| Compound | Symmetry | Method | Volume [Å³ per atom] |
|---|---|---|---|
| Mg2ZrTiO6 | R3, no. 146 | r²SCAN | 10.9 |